Crystal; Space group; System; Functional; Remark; Result
SrAl6; P4/mmm, tetragonal; -; AM05; -; DOS near E_F (about ±0.2 eV) 0.335 states/eV per atom
HfSc2PdCu2Zn3; Amm2; +1.5% biaxial strain in the (001) plane; r²SCAN; -; "lattice parameter a 3.452 Å; b-axis lattice constant 12.41 Å; cell parameter along the c axis 6.941 Å; ρ_calc 7.795 g/cm^3; average nearest-neighbour interatomic distance 2.615 Å; min. Sc–1NN distance 2.757 Å"
CuZnHgBS4; I-4, tetragonal; -; HSE06; -; "calculated direct band gap 1.933 eV; direction-averaged hole mass m_h (harmonic mean) 0.459 m0"
HgCd4SSe4; R3m, rhombohedral; -; Stillinger-Weber (force field); -; atomic volume 27.2 Å³ per atom
SrAg2CuF8; I-4, tetragonal; -; PBEsol; -; formation energy from the elements -1.83 eV/atom
BaPtIrSi2; I-4m2, tetragonal; -; SCAN+rVV10; -; DOS near E_F (about ±0.2 eV) 0.339 states/eV per atom
PtNb2Se6; C2/m, monoclinic; +1.6% biaxial strain in (010), no Poisson relaxation; r²SCAN+D3(BJ); -; "DOS near E_F (about ±0.2 eV) 0.173 states/eV per atom; elastic strain energy 3.551 meV atom⁻¹; mean in-plane stress (negative in compression) 1.706 GPa"
Sr2TeSe2; I4/mmm, tetragonal; -; SG4; -; formation energy from the elements -1.48 eV/atom
CsPH; C2/m; -; r²SCAN; -; mean first-shell distance ⟨R⟩ for the P site 1.432 Å
C8H26Al2N4; P-1, triclinic; at 4.5 GPa; r²SCAN+D4; -; calculated direct band gap 4.398 eV
SnGeSi10; P3m1, trigonal; -; r²SCAN; doubtful: the gap is so narrow that the bands may be crossed or inverted; calculated band gap 0.12 eV
Ni2AuZn; I4/mmm, tetragonal; (001) in-plane biaxial strain of -0.75%; TPSS; -; calculated band gap 0.00 eV